Calculated properties

With ωB97M-V/SMD//B3LYP-D4 with 12 explicit outer waters and a learned potential's vibrations, we obtain for the aqueous conversion of [Cd(C2H7NO)2(H2O)2]²⁺ (octahedral, singlet, ligand bound by 2 alcohol OH and 2 amine N, protonated at coordinated alcohol O ×2) to [Cd(C2H7NO)2(H2O)4]²⁺ (pentagonal bipyramidal, singlet, ligand bound by 1 alcohol OH and 2 amine N, protonated at alcohol O and coordinated alcohol O) (balanced by liquid water; ligand, in any protonation state: ethanolamine) (remark: not checked against measurements; unsure by about 10 kJ/mol) a standard-state Gibbs free energy change (25 °C) of 25.0 kJ mol⁻¹.

Calculations on an O atom (neighbours Ga at 1.84 Å (which has 4 O), Zn at 1.98 Å (4 O), Zn at 2.06 Å (4 O), Zn at 2.09 Å (4 O); 3.83 Å from the defect) at interstitial H (charge -1; as H on metal; nearest metals Zn at 1.6 Å, Zn at 1.7 Å, Ga at 3.3 Å, Zn at 3.4 Å and Zn at 3.5 Å) in amorphous oxide of Ga and Zn in the atomic ratio 1:5 with LAK ΔSCF on r2SCAN geometries (remark: not checked against measurements; a learned potential made the glass; usually not the lowest form at this charge; includes a lasting rearrangement of the glass; without the cell's charged background, about 0.2 eV higher per unit of positive charge) yield a XPS chemical shift ΔE_b of the O 1s level relative to its mean in the defect-free film of 0.44 eV.